ωB97M-V//ωB97X-D3(BJ) run on gas-phase dissociation As(NEtMe)2(OH)⁺ → As(NEtMe)(OH) + NEtMe⁺ (rearranged) (remark: not checked against measurements) finished: reaction energy for dissociation at 0 K = 0.42 eV
ωB97M-V//ωB97X-D3(BJ) run on formation of separated Fe(CO)₄⁻ and N₂ from the weakly bound fragment complex Fe(CO)₄(N₂)⁻ in the gas phase (remark: not checked against measurements; the double hybrid and the other functionals disagree) finished: reaction energy for dissociation at 0 K = 0.06 eV
ωB97M-V//ωB97X-D3(BJ) run on gas-phase dissociation Pd(OH)(dmap)⁻ → Pd(OH) + dmap⁻, dmap: 1-dimethylamino-2-propoxo (remark: not checked against measurements) finished: reaction energy for dissociation at 0 K = 2.73 eV
ωB97M-V//ωB97X-D3(BJ) run on gas-phase dissociation SnCl3(hfac)⁻ → SnCl3⁻ + hfac, hfac: hexafluoroacetylacetonato (remark: not checked against measurements) finished: reaction energy for dissociation at 0 K = 1.81 eV
ωB97M-V//ωB97X-D3(BJ) run on gas-phase dissociation YCl3(NCMe)⁻ (rearranged) → YCl2(NCMe) + Cl⁻, NCMe: acetonitrile (remark: not checked against measurements) finished: reaction energy for dissociation at 0 K = 3.09 eV
ωB97M-V//ωB97X-D3(BJ) run on gas-phase dissociation PMe2(OiPr)⁺ → PMe2 + OiPr⁺ (rearranged) (remark: not checked against measurements) finished: reaction energy for dissociation at 0 K = 1.69 eV
ωB97M-V//ωB97X-D3(BJ) run on gas-phase dissociation Co(NH2)(cod)⁻ → Co(cod)⁻ + NH2, cod: 1,5-cyclooctadiene (remark: not checked against measurements; spin-contaminated; a ground state's spin is unsure) finished: reaction energy for dissociation at 0 K = 3.74 eV
ωB97M-V//ωB97X-D3(BJ) run on gas-phase dissociation Fe(C6H6)(C4H6)⁻ → Fe(C6H6)⁻ + 1,3-C4H6, ligand: butadiene (remark: not checked against measurements; the double hybrid and the other functionals disagree; a ground state's spin is unsure; spin-contaminated; the ion is at best metastable) finished: reaction energy for dissociation at 0 K = 1.86 eV